| crystal | space group | theory | refractive index at long wavelengths | electronic permittivity | refractive index at 589 nm | birefringence at long wavelengths | birefringence at 589 nm | Abbe number |
|---|---|---|---|---|---|---|---|---|
| Rb4GeBr6 | R-3c | r2SCAN+rVV10 shifted to the HSE06 gap | 1.83 | 3.35 | 1.89 | 0.005 | 0.005 | 19 |